Calculated properties

diamond cubic Si, In-vacancy complex (V_Si–In_Si), q = -1, S = 1, approximate D3d symmetry by PBEsol on HSE06 geometries → net spin magnetization summed over all In sites 0.02 electrons, net spin magnetization summed over all Si sites 1.98 electrons
Ru(0001) with a 0.25 ML p(2×2) O overlayer in hcp hollow sites, reaction Ti(NMe2)4 → Ti(NMe2)3* + NMe2* (dissociative adsorption), 1.01 nm² supercell by r²SCAN+rVV10 (remark: crowded by its periodic images; other bonds change too; the saddle covers only a later part of the step) → zero-point correction to the activation barrier, from the start of the path -0.03 eV, ΔZPE of the transition state relative to the separated reactants -0.01 eV
normal spinel MgAl2O4, Co dopant on a Mg site (Co_Mg) by DD-RSH-CAM (remark: this method missed its lab check on levels) → ZPL of the conduction-band-to-defect transition (initial charge state +1) 6.10 eV, E_rel (e⁻ capture at q = +1) 1.39 eV, ⟨ħω⟩ (e⁻ capture, initial q = +1) 92 meV, Huang–Rhys factor S (lower bound, electron capture, q = +1) 15.2, classical ΔEb for nonradiative electron capture at charge +1 3.97 eV, free-to-bound emission peak (radiative electron capture, initial q = +1) 4.71 eV
clean Si(001)-(2×1) with its surface layer replaced by As, reaction Ge (adatom) + As (top layer) → Ge (top layer) + As (adatom) (incorporation of an adatom), 2.36 nm² supercell by r²SCAN+rVV10 (remark: not checked against measurements; includes a rearrangement of the surface) → incorporation energy E_inc, negative for favourable incorporation 0.51 eV
underdense amorphous InGaZnO4 of density 5.53 g/cm³, Zn atom (bonded to 4 O at 1.89 to 2.31 Å), pristine structure from quench run 4 by r²SCAN (remark: such values missed their lab check; a learned potential made the glass) → nuclear quadrupole coupling constant C_Q of ⁶⁷Zn 37.4 MHz, electric field gradient asymmetry parameter 0.09
gas-phase reaction Co(CF3)(CO)4 → Co(CF3)(CO)3 + CO by CCSD(T)//PBE0-D3(BJ) (remark: a ground state's spin is unsure; a large T1 diagnostic) → bond-breaking enthalpy at 298 K 138.6 kJ/mol
free pair of neutral lanthanum and lutetium atoms, lowest-lying electronic state obtained by scalar-relativistic r²SCAN → HOMO energy at 0.4 Å -4.80 eV, HOMO energy at 0.45 Å -2.79 eV, HOMO energy at 0.5 Å -4.41 eV, HOMO energy at 0.6 Å -4.12 eV, HOMO energy at 0.7 Å -1.80 eV, HOMO energy at 0.8 Å -3.69 eV
silicon-doped HfO2 in the polar Pca2_1 phase, Si on 6.25% of cation sites, on a (111) polar-phase template at -1% epitaxial strain, in its own energetically favored orientation, one Hf30Si2O64 quasirandom configuration by r²SCAN+rVV10 (remark: not checked against measurements) → theoretical band gap Eg (counting any defect levels) 4.83 eV